Computed values

* monoclinic In<sub>6</sub>PSb<sub>3</sub>As<sub>2</sub> in C2: HSE06 (remark: doubtful: it includes the strain energy of another functional's geometry) alloy formation enthalpy from the C222 parent compounds In<sub>6</sub>PAs<sub>5</sub> and In<sub>6</sub>PSb<sub>5</sub> 9.530 meV per atom